First-principles data

With HSE06, we obtain for a Fe_Al center in wurtzite aluminium nitride [P63mc] (charge +1, spin 2, about C3v symmetry, nucleus: Al with 4 N at 1.87 to 1.95 Å, 3.12 Å from the atom with the most spin, mean of 3 alike) (remark: the isotropic part lacks core polarization) an isotropic ²⁷Al hyperfine coupling a of 4.99 MHz and an axial ²⁷Al hyperfine coupling b (A∥ = a + 2b) of 0.73 MHz.